Computed values

According to MS-PBEl, orthorhombic Sn₂CuBa(001) in Cmcm (9.2 Å film) (remark: doubtful: it includes the strain energy of another functional's geometry) has a surface energy γ of 0.6 J/m^2.

At the HSE03 level, a neutral Mn vacancy in Hf3MnIr2 in P4/mmm (24-atom cell) shows a DOS near EF (about ±0.4 eV) of 0.380 states/eV per atom.

According to DFT-PBEsol, tetragonal IrHf₂Si₂(100) in P4/mbm (9.3 Å film) (remark: doubtful) has a DOS near EF (about ±0.2 eV) of 0.363 states/eV per atom.

At the DFT-PBEsol level, orthorhombic NiPd₃Fe₂Mn₂ in F222 shows a DOS near EF (about ±0.4 eV) of 1.023 states/eV per atom, a near-EF spin polarization of -40.15 % and a maximum spin magnetic moment on a single atom of 3.549 Bohr magnetons.